Relaxed structures from a DFT study of Be on Al's site at the Sb core of the 30° Shockley partial in AlSb (F-43m)

They can include metastable forms and reference structures, such as a clean host or a free molecule. Learned potentials proposed many of the starting structures, and made any amorphous part.

The defect in the dipole's cell (Al287BeSb288, charge -1), relaxed in r2SCAN:
576
Lattice="23.3494 -21.4254 1.0394 22.1577 21.4254 -0.9375 0 0 17.4789" pbc="T T T"
Sb 13.611 10.246 -0.399
Al 16.152 11.128 -0.263
Al 31.295 11.147 -0.332
Sb 18.727 6.68 -0.212
Sb 26.309 6.669 -0.178
Al 21.254 7.561 -0.176
Al 28.823 7.557 -0.238
Sb 21.229 10.236 -0.19
Sb 28.791 10.229 -0.242
Al 23.754 11.123 -0.185
Sb 16.183 13.812 -0.234
Al 18.722 14.698 -0.156
Al 26.276 14.691 -0.181
Sb 23.868 3.105 -0.091
Al 18.785 4.005 -0.139
Al 26.381 3.996 -0.118
Sb 23.757 13.799 -0.147
Sb 18.793 17.375 -0.063
Sb 26.305 17.365 -0.098
Al 16.516 0.439 0.038
Al 23.992 0.433 0.041
Al 21.332 18.283 -0.037
Al 14.133 -3.094 0.282
Al 29.268 -3.118 0.254
Sb 31.911 -7.563 0.423
Sb 34.464 -3.908 0.417
Al 11.687 -6.845 0.492
Al 34.444 -6.614 0.525
Sb 11.719 -4.219 0.489
Sb 9.14 -7.624 0.638
Al 6.651 -3.146 0.766
Al 37.026 -3.063 0.911
Sb 6.716 -0.456 0.915
Al 4.268 0.482 1.036
Sb 44.903 -0.461 1.165
Al 42.403 0.449 1.232
Sb 4.616 3.141 1.319
Sb 37.194 -0.403 1.367
Al 7.19 4.004 1.389
Sb 7.242 6.686 1.496
Al 37.578 4.083 1.616
Sb 37.619 6.745 1.655
Al 9.798 7.536 1.696
Sb 12.441 3.068 1.826
Sb 35.071 3.26 1.809
Al 32.585 7.623 1.804
Sb 32.568 10.283 1.829
Al 12.344 11.169 1.761
Sb 10.451 -0.654 1.935
Al 14.965 3.996 1.946
Sb 14.91 6.678 1.867
Sb 30.093 6.68 1.938
Sb 17.429 10.245 1.936
Al 30.157 4.004 2.004
Sb 22.524 6.67 2.017
Al 17.444 7.565 1.959
Al 25.045 7.556 2.007
Sb 25.013 10.23 1.996
Al 19.962 11.129 1.993
Al 27.532 11.117 1.951
Sb 19.979 13.807 2.032
Sb 27.525 13.788 1.985
Al 22.508 14.699 2.049
Sb 32.74 -0.451 2.12
Sb 20.07 3.113 2.067
Sb 27.651 3.107 2.07
Al 22.591 3.996 2.082
Sb 22.563 17.376 2.141
Al 25.089 18.282 2.114
Sb 25.298 -0.459 2.22
Al 12.848 0.433 2.203
Al 20.218 0.443 2.239
Al 27.809 0.435 2.182
Sb 17.71 -0.449 2.28
Sb 20.402 -18.295 2.395
Al 22.923 -17.391 2.358
Sb 22.993 -14.714 2.441
Al 22.988 -6.687 2.449
Sb 22.925 -4.014 2.375
Al 17.866 -3.118 2.402
Al 25.446 -3.129 2.381
Al 17.972 -13.8 2.505
Al 25.522 -13.825 2.452
Sb 17.975 -11.13 2.531
Sb 25.547 -11.147 2.483
Al 28.08 -10.262 2.531
Al 20.492 -10.245 2.483
Sb 20.467 -7.573 2.464
Sb 28.072 -7.583 2.502
Al 15.414 -6.684 2.541
Sb 15.362 -4.011 2.478
Sb 30.563 -4.011 2.481
Al 33.09 -3.076 2.533
Al 30.605 -6.689 2.583
Al 10.407 -3.258 2.594
Al 35.054 0.721 2.618
Sb 33.168 -11.187 2.69
Al 12.935 -10.278 2.671
Sb 12.919 -7.616 2.703
Sb 35.716 -7.556 2.742
Al 7.878 -6.748 2.837
Sb 7.895 -4.086 2.899
Al 38.265 -6.701 2.98
Al 8.189 0.451 2.982
Sb 38.325 -4.02 3.07
Al 40.888 -3.142 3.169
Sb 3.091 -0.46 3.231
Al 0.598 0.457 3.298
Sb 41.153 -0.471 3.398
Al 38.655 0.402 3.503
Sb 8.509 3.079 3.563
Sb 38.803 3.104 3.75
Al 11.09 3.903 3.944
Sb 11.077 6.611 3.919
Al 36.365 7.616 3.859
Al 33.867 4.181 4.005
Sb 33.827 6.82 3.995
Al 13.611 7.549 4.029
Sb 13.612 10.247 3.973
Al 31.309 11.144 4.035
Al 28.831 7.568 4.128
Sb 28.798 10.24 4.125
Al 16.151 11.136 4.11
Sb 16.174 13.821 4.141
Sb 16.253 3.111 4.178
Sb 31.424 3.108 4.176
Al 18.786 3.997 4.236
Al 26.382 3.997 4.249
Sb 18.722 6.674 4.16
Sb 26.318 6.671 4.189
Al 21.252 7.559 4.195
Sb 21.23 10.236 4.179
Al 23.756 11.126 4.185
Sb 23.768 13.804 4.221
Al 18.714 14.7 4.219
Al 26.291 14.698 4.187
Al 31.518 0.412 4.33
Sb 23.871 3.108 4.275
Sb 18.774 17.377 4.319
Sb 26.348 17.378 4.268
Al 21.311 18.282 4.339
Sb 21.525 -0.453 4.413
Sb 29.017 -0.461 4.412
Al 16.402 0.445 4.443
Al 24.03 0.437 4.395
Sb 24.169 -18.289 4.537
Sb 13.873 -0.465 4.548
Al 19.146 -17.396 4.597
Al 26.709 -17.389 4.551
Sb 26.784 -14.711 4.641
Al 21.732 -13.821 4.634
Sb 24.256 -7.58 4.643
Sb 19.144 -4.016 4.582
Sb 26.727 -4.023 4.59
Al 21.654 -3.123 4.551
Al 29.253 -3.123 4.631
Sb 19.213 -14.716 4.673
Al 29.326 -13.829 4.71
Sb 21.749 -11.143 4.666
Sb 29.361 -11.144 4.731
Al 24.274 -10.255 4.664
Al 16.717 -10.244 4.726
Sb 16.691 -7.575 4.711
Al 19.204 -6.687 4.651
Al 26.786 -6.698 4.672
Al 14.099 -3.131 4.666
Sb 14.212 -11.154 4.824
Al 31.903 -10.257 4.85
Sb 31.917 -7.56 4.792
Sb 34.483 -3.906 4.782
Al 11.626 -6.681 4.871
Al 34.451 -6.613 4.891
Sb 11.587 -3.985 4.877
Sb 9.132 -7.614 5.008
Al 6.718 -3.153 5.13
Sb 6.991 -0.471 5.23
Al 35.115 0.72 5.234
Al 37.067 -3.097 5.259
Al 4.46 0.452 5.371
Sb 44.825 -0.46 5.559
Al 42.327 0.451 5.638
Sb 37.431 -0.47 5.715
Sb 4.646 3.126 5.679
Al 7.206 3.997 5.745
Sb 7.253 6.681 5.855
Al 37.605 4.086 5.955
Sb 37.628 6.747 6.023
Sb 35.116 3.237 6.133
Al 9.802 7.541 6.069
Al 12.345 11.172 6.132
Sb 12.401 3.045 6.229
Sb 14.898 6.661 6.245
Al 32.578 7.632 6.207
Sb 32.565 10.289 6.213
Al 14.947 3.974 6.335
Al 30.145 4.008 6.342
Sb 30.087 6.684 6.308
Al 17.437 7.555 6.331
Sb 17.426 10.236 6.303
Al 27.53 11.111 6.322
Sb 20.079 3.114 6.438
Sb 27.641 3.107 6.44
Sb 22.527 6.67 6.386
Al 25.047 7.554 6.374
Sb 25.012 10.227 6.365
Al 19.961 11.123 6.361
Sb 19.982 13.801 6.397
Sb 27.518 13.781 6.362
Al 22.511 14.697 6.414
Sb 32.959 -0.391 6.472
Al 22.599 3.997 6.451
Sb 22.572 17.374 6.499
Al 25.097 18.287 6.469
Sb 17.754 -0.455 6.597
Sb 25.263 -0.462 6.612
Al 20.253 0.444 6.578
Al 27.764 0.434 6.583
Al 22.912 -17.39 6.732
Sb 20.386 -18.294 6.769
Sb 22.988 -14.713 6.813
Al 25.517 -13.817 6.824
Sb 20.464 -7.572 6.842
Al 22.984 -6.688 6.823
Sb 15.374 -4.032 6.837
Sb 22.92 -4.015 6.752
Sb 30.589 -3.99 6.845
Al 17.875 -3.125 6.758
Al 25.44 -3.131 6.755
Al 12.675 0.425 6.808
Al 17.977 -13.796 6.872
Sb 17.975 -11.125 6.906
Sb 25.548 -11.139 6.853
Al 28.084 -10.255 6.905
Al 20.492 -10.244 6.856
Sb 28.082 -7.573 6.871
Al 15.424 -6.703 6.902
Al 33.121 -3.041 6.89
Al 12.934 -10.284 7.007
Sb 12.922 -7.624 6.999
Al 30.618 -6.674 6.951
Sb 33.169 -11.184 7.061
Sb 35.711 -7.554 7.115
Al 7.871 -6.763 7.218
Al 10.38 -3.276 7.188
Sb 7.868 -4.104 7.309
Al 38.259 -6.696 7.362
Sb 38.306 -4.013 7.468
Sb 3.133 -0.453 7.526
Al 40.867 -3.132 7.553
Al 0.634 0.458 7.614
Al 8.011 0.482 7.554
Sb 10.378 -0.662 7.815
Sb 41.059 -0.454 7.82
Al 38.553 0.477 7.963
Sb 8.47 3.111 7.958
Sb 38.786 3.152 8.135
Al 36.361 7.621 8.226
Al 11.069 3.913 8.349
Al 33.866 4.059 8.348
Sb 11.068 6.617 8.297
Sb 13.611 10.247 8.342
Sb 33.852 6.731 8.353
Al 13.606 7.549 8.405
Al 31.294 11.142 8.409
Sb 31.39 3.135 8.534
Sb 18.728 6.682 8.531
Al 28.823 7.555 8.502
Sb 21.229 10.236 8.55
Sb 28.79 10.226 8.498
Al 16.153 11.129 8.479
Sb 16.183 13.812 8.506
Al 31.604 0.472 8.616
Sb 16.273 3.11 8.552
Sb 23.867 3.104 8.65
Al 18.795 4.007 8.604
Al 26.381 3.995 8.622
Sb 26.308 6.668 8.562
Al 21.256 7.561 8.565
Al 23.754 11.123 8.555
Sb 23.756 13.798 8.593
Al 18.722 14.698 8.584
Al 26.275 14.689 8.56
Sb 26.303 17.364 8.642
Sb 29.095 -0.451 8.745
Sb 18.793 17.375 8.676
Al 21.332 18.283 8.702
Sb 21.478 -0.452 8.805
Al 23.991 0.432 8.782
Al 16.567 0.451 8.796
Sb 24.18 -18.29 8.897
Al 26.72 -17.392 8.91
Al 21.639 -3.122 8.924
Sb 14.11 -0.482 8.898
Al 19.146 -17.39 8.975
Sb 19.212 -14.711 9.045
Sb 26.788 -14.714 9.002
Al 21.732 -13.819 9.007
Sb 21.753 -11.142 9.036
Al 24.278 -10.253 9.035
Sb 24.263 -7.577 9.012
Al 19.19 -6.683 9.024
Al 26.792 -6.691 9.04
Sb 19.127 -4.01 8.959
Sb 26.739 -4.015 8.956
Al 14.145 -3.163 9.042
Al 29.268 -3.118 8.993
Al 29.333 -13.841 9.077
Sb 29.362 -11.154 9.099
Al 16.705 -10.245 9.1
Sb 16.675 -7.573 9.094
Sb 14.189 -11.134 9.195
Al 31.903 -10.263 9.223
Sb 31.912 -7.564 9.164
Al 11.687 -6.862 9.237
Sb 11.713 -4.234 9.245
Sb 34.464 -3.909 9.157
Al 34.444 -6.615 9.265
Sb 9.136 -7.629 9.38
Al 6.65 -3.15 9.511
Al 37.025 -3.064 9.65
Sb 6.707 -0.458 9.671
Al 4.258 0.483 9.783
Sb 44.903 -0.461 9.904
Al 42.404 0.449 9.971
Sb 37.194 -0.403 10.105
Sb 4.618 3.14 10.062
Al 7.194 4.001 10.147
Sb 7.244 6.684 10.24
Al 37.578 4.082 10.355
Sb 37.619 6.744 10.394
Sb 35.071 3.26 10.548
Al 9.8 7.53 10.457
Al 32.585 7.622 10.544
Al 12.344 11.167 10.504
Sb 12.438 3.054 10.591
Sb 14.908 6.674 10.613
Sb 32.568 10.282 10.57
Sb 10.452 -0.669 10.742
Al 14.961 3.992 10.705
Al 30.157 4.003 10.744
Sb 30.093 6.679 10.678
Al 17.442 7.563 10.703
Al 25.044 7.555 10.747
Sb 17.428 10.243 10.677
Sb 25.012 10.228 10.736
Al 19.961 11.127 10.733
Al 27.53 11.114 10.691
Sb 27.522 13.785 10.726
Sb 20.069 3.112 10.813
Sb 27.651 3.107 10.81
Al 22.591 3.995 10.823
Sb 22.523 6.669 10.758
Sb 19.978 13.806 10.772
Al 22.506 14.698 10.789
Sb 32.739 -0.451 10.859
Al 27.809 0.434 10.921
Sb 22.562 17.374 10.881
Al 25.087 18.281 10.856
Sb 25.298 -0.459 10.96
Al 20.217 0.443 10.991
Sb 20.402 -18.295 11.134
Al 22.923 -17.391 11.097
Sb 22.925 -4.014 11.116
Al 17.866 -3.116 11.145
Al 25.446 -3.129 11.121
Sb 17.708 -0.445 11.053
Al 12.847 0.428 11.063
Sb 22.993 -14.714 11.18
Al 17.971 -13.801 11.244
Al 25.522 -13.825 11.193
Sb 25.546 -11.147 11.222
Al 20.492 -10.245 11.223
Sb 20.467 -7.573 11.205
Sb 28.072 -7.584 11.241
Al 22.987 -6.687 11.188
Sb 30.563 -4.011 11.22
Sb 17.974 -11.13 11.271
Al 28.08 -10.263 11.272
Al 15.415 -6.688 11.292
Al 30.605 -6.689 11.323
Sb 15.365 -4.015 11.252
Al 33.09 -3.076 11.272
Sb 33.168 -11.191 11.435
Al 12.935 -10.282 11.413
Sb 12.92 -7.621 11.449
Al 10.407 -3.282 11.364
Al 35.054 0.721 11.357
Sb 35.715 -7.558 11.482
Al 7.876 -6.754 11.58
Sb 7.89 -4.092 11.644
Al 38.265 -6.702 11.721
Al 8.174 0.454 11.745
Sb 38.325 -4.021 11.81
Al 40.888 -3.142 11.909
Sb 3.086 -0.461 11.976
Al 0.594 0.457 12.039
Sb 41.152 -0.472 12.136
Al 38.655 0.402 12.242
Sb 8.526 3.078 12.311
Sb 38.802 3.104 12.489
Al 36.366 7.615 12.599
Al 33.867 4.181 12.745
Sb 11.08 6.582 12.668
Sb 33.827 6.82 12.735
Sb 13.61 10.241 12.714
Al 11.127 3.862 12.762
Al 13.605 7.541 12.778
Al 31.309 11.144 12.776
Sb 16.244 3.103 12.93
Sb 31.424 3.108 12.916
Sb 18.719 6.669 12.902
Sb 26.318 6.671 12.929
Al 21.248 7.556 12.936
Al 28.831 7.568 12.868
Sb 21.229 10.233 12.919
Sb 28.798 10.24 12.866
Al 16.148 11.132 12.851
Al 23.754 11.124 12.925
Sb 16.172 13.818 12.881
Al 26.29 14.697 12.929
Sb 23.872 3.108 13.016
Al 18.774 3.991 12.979
Al 26.383 3.997 12.988
Sb 23.767 13.802 12.961
Al 18.713 14.698 12.959
Sb 26.346 17.376 13.008
Al 24.033 0.437 13.136
Al 31.518 0.411 13.069
Sb 18.772 17.376 13.058
Al 21.31 18.281 13.078
Sb 21.53 -0.453 13.158
Sb 29.018 -0.461 13.151
Al 16.334 0.429 13.202
Sb 24.168 -18.29 13.277
Al 19.146 -17.397 13.336
Al 26.707 -17.389 13.293
Sb 19.143 -4.015 13.326
Sb 26.728 -4.023 13.329
Al 21.652 -3.124 13.291
Sb 19.213 -14.717 13.412
Sb 26.784 -14.711 13.381
Al 21.732 -13.821 13.373
Sb 21.748 -11.144 13.405
Al 24.274 -10.255 13.403
Sb 24.256 -7.58 13.383
Al 19.204 -6.685 13.391
Al 26.786 -6.697 13.412
Al 14.09 -3.072 13.419
Al 29.253 -3.123 13.37
Sb 13.796 -0.414 13.445
Al 29.327 -13.831 13.454
Sb 29.36 -11.145 13.471
Al 16.717 -10.246 13.468
Sb 16.693 -7.578 13.458
Sb 31.916 -7.559 13.531
Sb 34.483 -3.906 13.521
Sb 14.213 -11.156 13.565
Al 31.902 -10.256 13.592
Al 11.627 -6.68 13.616
Al 34.451 -6.613 13.631
Sb 11.596 -3.991 13.637
Sb 9.133 -7.614 13.75
Al 6.716 -3.153 13.877
Al 37.066 -3.097 13.999
Sb 6.986 -0.473 13.985
Al 35.115 0.72 13.973
Al 4.459 0.452 14.115
Sb 44.822 -0.461 14.3
Al 42.325 0.451 14.377
Sb 4.645 3.125 14.419
Sb 37.431 -0.47 14.454
Al 7.209 3.988 14.489
Sb 7.255 6.676 14.595
Al 37.605 4.085 14.694
Sb 37.628 6.746 14.763
Al 9.806 7.538 14.806
Sb 35.116 3.237 14.873
Al 32.578 7.632 14.947
Al 12.344 11.172 14.871
Sb 12.408 2.868 14.991
Sb 14.89 6.637 14.984
Sb 30.087 6.684 15.047
Sb 17.422 10.228 15.043
Sb 32.565 10.29 14.953
Al 14.885 3.94 15.074
Al 30.146 4.009 15.081
Sb 22.527 6.67 15.125
Al 17.424 7.544 15.07
Al 25.047 7.555 15.113
Sb 25.013 10.229 15.105
Al 19.956 11.119 15.101
Al 27.531 11.114 15.062
Sb 19.98 13.798 15.136
Sb 27.522 13.785 15.101
Sb 32.96 -0.391 15.212
Sb 20.077 3.113 15.177
Sb 27.642 3.108 15.18
Al 22.596 3.996 15.19
Al 22.509 14.696 15.153
Sb 22.57 17.373 15.238
Al 25.096 18.286 15.209
Sb 17.747 -0.45 15.332
Al 20.244 0.443 15.316
Al 27.766 0.434 15.322
Sb 25.266 -0.462 15.352
Sb 20.385 -18.294 15.508
Al 22.91 -17.389 15.471
Sb 22.92 -4.016 15.492
Al 17.864 -3.118 15.496
Al 25.44 -3.132 15.495
Sb 22.987 -14.712 15.552
Al 17.977 -13.798 15.612
Al 25.516 -13.817 15.564
Sb 17.976 -11.128 15.646
Sb 25.547 -11.139 15.592
Al 28.083 -10.254 15.644
Al 20.493 -10.244 15.596
Sb 20.465 -7.572 15.581
Sb 28.081 -7.573 15.61
Al 15.422 -6.691 15.642
Al 22.985 -6.688 15.562
Sb 15.365 -4.024 15.576
Sb 30.589 -3.989 15.585
Al 33.121 -3.041 15.629
Be 12.66 0.413 15.559
Al 12.934 -10.284 15.748
Sb 12.924 -7.626 15.741
Al 30.617 -6.673 15.69
Sb 33.169 -11.187 15.799
Sb 35.711 -7.554 15.854
Al 10.382 -3.214 15.93
Al 7.874 -6.751 15.958
Sb 7.881 -4.093 16.05
Al 38.258 -6.696 16.102
Sb 38.306 -4.014 16.208
Al 40.867 -3.132 16.293
Sb 3.129 -0.454 16.266
Al 8.075 0.457 16.292
Al 0.632 0.458 16.354
Sb 10.493 -0.59 16.47
Sb 41.059 -0.455 16.56
Al 38.553 0.477 16.703
Sb 8.476 3.102 16.696
Sb 38.786 3.151 16.875
Al 11.087 3.896 17.032
Sb 11.071 6.606 17.026
Al 36.362 7.621 16.966
Al 33.866 4.059 17.087
Sb 33.852 6.731 17.093
Al 13.603 7.548 17.135
Sb 16.269 3.106 17.277
Sb 31.39 3.135 17.274
Al 31.604 0.472 17.355
Sb 21.481 -0.452 17.537
Sb 29.096 -0.451 17.485
Sb 14.041 -0.431 17.479
Sb 24.178 -18.29 17.636
Al 26.718 -17.392 17.647
Al 19.146 -17.391 17.715
Sb 26.788 -14.714 17.74
Al 21.732 -13.819 17.746
Sb 19.125 -4.01 17.694
Sb 26.739 -4.015 17.696
Al 21.638 -3.122 17.662
Sb 19.212 -14.712 17.785
Al 29.333 -13.841 17.812
Sb 29.361 -11.153 17.837
Sb 21.753 -11.142 17.775
Al 24.278 -10.253 17.775
Al 16.705 -10.246 17.838
Sb 16.676 -7.574 17.828
Sb 24.264 -7.577 17.752
Al 19.19 -6.682 17.763
Al 26.793 -6.691 17.78
Sb 14.19 -11.134 17.934
Al 31.902 -10.26 17.958
